Computed values

Task: estimate the r2SCAN meta-GGA result for Sr3Si4 (strontium silicide) [Immm, no. 71].
Answer: Si 3p electron count per atom (filled states) 3.4 and occupied Si 3p band center relative to the Fermi level -3.22 eV